DFT results

Crystal  Symmetry  Case  Functional  Remark  Result
VPtS4 (vanadium platinum sulfide)  C2/m  Va_Pt^0 defect, 36 atoms/cell  r2SCAN+D3(BJ)  -  D(E) averaged from about 0.4 eV below to about 0.4 eV above EF 0.248 states/eV per atom; spin polarisation in the vicinity of the Fermi level 50.59 %; net spin magnetisation per cell 6 μB; largest atomic spin magnetic moment 1.494 μB
Pd-In compound Pd2In3  P-3m1  -  DFT (r2SCAN)  -  D(E) averaged from about 0.4 eV below to about 0.4 eV above EF 0.266 states/eV per atom
Sr-Pt-Zn compound Sr3Pt7Zn2  C2/m  In_Zn defect, 1 in every 6 substituted  DFT (r2SCAN)  -  D(E) averaged from about 0.4 eV below to about 0.4 eV above EF 0.433 states/eV per atom
TiNbCo4  C2/m  neutral Nb vacancy, 36-atom cell  DFT (PBEsol)  -  D(E) averaged from about 0.4 eV below to about 0.4 eV above EF 1.397 states/eV per atom
ordered Sn1.5Si2.5GeC3  R3m  N_C defect (site 3 of 6), N doping level: 5.56%  v2-sregTM  doubtful: the cells may differ in a second way, such as a distortion that only some of them made, so their differences needn't come from the stated change  D(E) averaged from about 0.4 eV below to about 0.4 eV above EF 0.149 states/eV per atom
A15 Mo3Ge  Pm-3n  In substituting for Ge, 1 in 8  rev-vdW-DF2  doubtful: the average over energy may be far from the value at the Fermi level itself, and can even change the other way  D(E) averaged from about 0.4 eV below to about 0.4 eV above EF 0.521 states/eV per atom
NbTi3O8  Pmm2  neutral Nb-on-Ti antisite (site 3 of 3), 24-atom cell  HISS  -  D(E) averaged from about 0.4 eV below to about 0.4 eV above EF 0.240 states/eV per atom
FeCo7Pt8  C2/m  Pd substituting for Pt (site 4 of 4), 1 in 24  GAM  -  D(E) averaged from about 0.4 eV below to about 0.4 eV above EF 1.062 states/eV per atom; spin polarisation in the vicinity of the Fermi level -70.70 %; net spin magnetisation per cell 61.64 μB; largest atomic spin magnetic moment 3.164 μB
Pd2AgSe4 (palladium silver selenide)  I41/amd  Au_Ag defect, 1 in every 4 substituted  v2-sregTM  -  D(E) averaged from about 0.4 eV below to about 0.4 eV above EF 0.481 states/eV per atom
Sr-In compound Sr2In  P31m  Mg_In defect (6-fold site), 1 in every 9 substituted  r2SCAN+D3(BJ)-ATM  -  D(E) averaged from about 0.4 eV below to about 0.4 eV above EF 0.883 states/eV per atom
La4Ir3RhAu2  Cm  -  DFT (PBEsol)  -  D(E) averaged from about 0.4 eV below to about 0.4 eV above EF 0.616 states/eV per atom; modulus of rigidity (Hill average) 22.76 GPa; Hill Young's modulus EH 63.33 GPa; largest normal-mode wavenumber at the simulation cell's Brillouin-zone center 163.4 cm-1; energy of mixing ΔE_mix (reference states: La2Rh2Au and La2Ir2Au, both in space group Cmmm) 0.767 meV per atom; Hill-averaged Poisson ratio 0.391
Ge2PdPt7Si6  Pm  Pt_i^0 defect, 32 atoms/cell  HSEsol  -  D(E) averaged from about 0.4 eV below to about 0.4 eV above EF 0.199 states/eV per atom
Mg-Sc-Pd-Cu compound MgSc4PdCu2  R-3m  In_Pd defect, 1 in every 4 substituted  DFT (PBEsol)  -  D(E) averaged from about 0.4 eV below to about 0.4 eV above EF 0.881 states/eV per atom
Sc2Ni4GaGe3 (scandium nickel gallium germanide)  P-4m2  Sn_Ga defect, 1 in every 4 substituted  DFT (r2SCAN)  -  D(E) averaged from about 0.4 eV below to about 0.4 eV above EF 0.579 states/eV per atom
ordered Hf0.25Zr0.75Se0.25Te1.75  Pm  V_Te^0 defect (site 5 of 7), 24 atoms/cell  HSE06+D3(BJ)  -  D(E) averaged from about 0.4 eV below to about 0.4 eV above EF 0.302 states/eV per atom
ordered Mg0.5Hg0.5Cu4P2  C2/m  -  DFT (r2SCAN)  doubtful: the cells may differ in a second way, such as a distortion that only some of them made, so their differences needn't come from the stated change  D(E) averaged from about 0.4 eV below to about 0.4 eV above EF 0.221 states/eV per atom